Calculated properties

amorphous InGaZnO4 (a-InGaZnO4), Zn atom (bonded to 4 O; 2.46 Å from the defect) at interstitial H (charge +1; as a hydroxyl; nearest metals Zn at 2.3 Å, Zn at 2.5 Å, In at 2.5 Å, In at 2.6 Å and In at 2.8 Å); r²SCAN (remark: such values missed their lab check; a learned potential made the glass); ⁶⁷Zn NMR quadrupolar coupling parameter C_Q -22.5 MHz; quadrupolar asymmetry parameter η_Q 0.49